According to optB86b-vdW, a silicon atom occupying an arsenic lattice site in ordered CsSrP₀.₅As₀.₅ (P4mm) (25% Si doping) (remark: doubtful: differences from other cells or methods may come from unequal k-meshes, smearings or other settings) has a largest atomic spin magnetic moment of 0.170 Bohr magnetons.